Simulation summary

MgO [No. 225], Br<sub>O</sub> defect, +1 charge state, 1 × 10²⁰ defects per cm³, at 300 K within the relaxation time approximation, excluding scattering by free carriers / HSE06 (partly with r²SCAN force constants) + T-matrix and Boltzmann transport (remark: the same calculation in r2SCAN missed its lab check on dopants that give free carriers; the defect's scattering is probably a little low) / cut-off frequency below which phonon modes account for 50% of the lattice heat conduction: 5.5 THz / mean free path below which phonons carry 50% of the heat: 31 nm